Simulation summary

Si2CN4 (Aea2), interstitial Co
functional: r2SCAN
Bader charge on Co for defect charge state q = +2: 1.24 e
Bader charge on Co for defect charge state q = +1: 0.81 e
Bader charge on Co for defect charge state q = 0: 0.72 e
Bader charge on Co for defect charge state q = -2: 0.79 e
Bader charge on Co for defect charge state q = -3: 0.65 e

CoCl2(10-14) with an extra CoCl2 formula unit, added Co atom (originally bonded to 4 Cl) carrying 1 C2H5 (the surface has 1 Cl fewer), simulation cell with a 1.49 nm² cross-section parallel to the surface
functional: r²SCAN+rVV10
remark: another spin state is close in energy
q_Bader(Co): 0.88 e
total ligand charge from Bader analysis: -0.02 e
outward movement of the Co atom: 0.11 angstrom
shortest Co–surface bond length: 2.17 angstrom
number of bonds anchoring the cobalt atom to the surface that remain: 3